Computed values

Compound & Symmetry & System & Functional & Remark & D(E) averaged from about 0.4 eV below to about 0.4 eV above E_F [states/eV per atom] \\
\hline
Pd3Ni3GeSi2 & P-6 & - & PBEsol & - & 0.255 \\
SnGe6Si & P3m1 & Ga substituting for Si, 1 in 4 & r²SCAN & doubtful & 0.092 \\
LiYHfZr & P3m1 & neutral Li vacancy defect (Vac_{Li}), supercell of 36 atoms & r²SCAN & - & 1.049 \\
Rb2Bi3 & Fmmm & neutral Rb vacancy defect (Vac_{Rb}) (10-fold site), supercell of 30 atoms & LDA & - & 0.455 \\